Computed values

## ZrTi3SSe7 (Cm, no. 8)
r2SCAN+rVV10 results
DOS within ~0.4 eV of EF: 0.243 states/eV per atom